[rev-vdW-DF2] hydroxylated (101) face of α-cristobalite SiO2 with 4.9 OH nm⁻² present as single silanols, band of the O-H stretch of OH bonded to Si (one mode per cell) at the reacting site after the step O-HfCl3* + tBuOH → O-HfCl2(OtBu)* + HCl (earlier: HfCl4 binds at O-H and loses Cl as HCl), 1.6 nm² cell (remark: not checked against measurements; the product may have lower forms): per-cell infrared absorption intensity for light polarized normal to the surface = 2.6 km/mol